Within PBEsol, germylpotassium (R3m, rhombohedral) is found to have an elastic constant C44 of 7.16 GPa.

Within PET-OMAD-S (machine-learned potential), ZrW2AlC2 (P63/mmc) is found to have an elastic constant C44 of 163.1 GPa, a Poisson's ratio (Hill average) of 0.250, a longitudinal speed of sound in a polycrystal of 5.945 km/s, a transverse speed of sound in a polycrystal of 3.431 km/s and an elastic Debye temperature of 484.3 K.

Cu5Pt3 (R-3m, rhombohedral) was studied in EAM (force field), where its elastic constant C44 equals 41.13 GPa, its Poisson's ratio (Hill average) equals 0.373, its longitudinal speed of sound in a polycrystal equals 3.907 km/s, its transverse speed of sound in a polycrystal equals 1.757 km/s and its elastic Debye temperature equals 255.9 K.

Rh2LaBaGe2 (P4mm, tetragonal) was studied in PET-OMAD-S (machine-learned potential), where its elastic constant C44 equals 15.00 GPa, its Poisson's ratio (Hill average) equals 0.307, its longitudinal speed of sound in a polycrystal equals 3.620 km/s, its transverse speed of sound in a polycrystal equals 1.909 km/s and its elastic Debye temperature equals 219.2 K.

Within PBEsol, Al3Sc2YN6 (P-3m1, trigonal) is found to have an elastic constant C44 of 149.0 GPa, a Poisson's ratio (Hill average) of 0.224, a longitudinal speed of sound in a polycrystal of 9.419 km/s, a transverse speed of sound in a polycrystal of 5.617 km/s and an elastic Debye temperature of 852.4 K.

In3P2Sb (P3m1, trigonal) was studied in PET-OMAD-S (machine-learned potential), where its elastic constant C44 equals 22.77 GPa, its Poisson's ratio (Hill average) equals 0.303, its Vickers hardness (empirical estimate) equals 3.662 GPa, its longitudinal speed of sound in a polycrystal equals 4.074 km/s, its transverse speed of sound in a polycrystal equals 2.164 km/s and its elastic Debye temperature equals 236.4 K.

Within PET-OMat-S+D3(BJ) (machine-learned potential), Zn3MnTe4 (P-42m, tetragonal) is found to have an elastic constant C44 of 23.69 GPa, a Poisson's ratio (Hill average) of 0.353, a longitudinal speed of sound in a polycrystal of 3.610 km/s, a transverse speed of sound in a polycrystal of 1.722 km/s and an elastic Debye temperature of 188.4 K.

Within PET-OMAD-S (machine-learned potential), SnInCu2Pd2 (I4mm, tetragonal) is found to have an elastic constant C44 of 37.68 GPa, a Poisson's ratio (Hill average) of 0.381, a longitudinal speed of sound in a polycrystal of 4.091 km/s, a transverse speed of sound in a polycrystal of 1.795 km/s and an elastic Debye temperature of 238.2 K.

Al2CoMo (P4/mmm, tetragonal) was studied in HSE06 (remark: not the ground state; doubtful), where its elastic constant C44 equals 125.9 GPa.

HgCdMgS3 (P3m1, trigonal) was studied in PET-OMat-S (machine-learned potential), where its elastic constant C44 equals 15.00 GPa, its Poisson's ratio (Hill average) equals 0.353, its longitudinal speed of sound in a polycrystal equals 3.997 km/s, its transverse speed of sound in a polycrystal equals 1.903 km/s and its elastic Debye temperature equals 216.9 K.

Within PBEsol, Zn2Cd6Se5Te3 (P3m1, trigonal) is found to have an elastic constant C44 of 13.20 GPa, a Poisson's ratio (Hill average) of 0.356, a longitudinal speed of sound in a polycrystal of 3.492 km/s, a transverse speed of sound in a polycrystal of 1.653 km/s and an elastic Debye temperature of 180.6 K.

Hg5Se2Te3 (I-4m2, tetragonal) was studied in PBEsol, where its elastic constant C44 equals 19.42 GPa, its Poisson's ratio (Hill average) equals 0.363, its longitudinal speed of sound in a polycrystal equals 2.821 km/s, its transverse speed of sound in a polycrystal equals 1.306 km/s and its elastic Debye temperature equals 137.7 K.

Within PET-OMAD-S (machine-learned potential), PtSrP (P6_3/mmc, hexagonal) is found to have an elastic constant C44 of 35.49 GPa, a Poisson's ratio (Hill average) of 0.288, a longitudinal speed of sound in a polycrystal of 4.223 km/s, a transverse speed of sound in a polycrystal of 2.305 km/s and an elastic Debye temperature of 275.5 K.

Within PET-OMAD-S (machine-learned potential), Al2Ta3ZrC2 (P3m1, trigonal) is found to have an elastic constant C44 of 127.8 GPa, a Poisson's ratio (Hill average) of 0.227, a longitudinal speed of sound in a polycrystal of 5.581 km/s, a transverse speed of sound in a polycrystal of 3.318 km/s and an elastic Debye temperature of 446.2 K.

Within PBEsol, lonsdaleite (C) (P63/mmc) is found to have an elastic constant C44 of 461.9 GPa, a highest zone-centre vibration of the computed cell of 1311 cm⁻¹, a Poisson's ratio (Hill average) of 0.076, a longitudinal speed of sound in a polycrystal of 18.12 km/s, a transverse speed of sound in a polycrystal of 12.28 km/s and an elastic Debye temperature of 2240 K. Experimentally, C (cubic, Fd-3m) has a transverse speed of sound of 12.304 km/s (0 K). Experimentally, C (diamond, Fd-3m) has a Poisson's ratio of 0.07 (indenter), a longitudinal speed of sound of 18000 m/s (average value) and a Debye temperature of 1860 K (approximate value).

Within PET-OMat-S (machine-learned potential), RuAuSn4 (P4/mmm) is found to have an elastic constant C44 of 14.08 GPa, a Poisson's ratio (Hill average) of 0.394, a longitudinal speed of sound in a polycrystal of 3.209 km/s, a transverse speed of sound in a polycrystal of 1.344 km/s and an elastic Debye temperature of 157.6 K.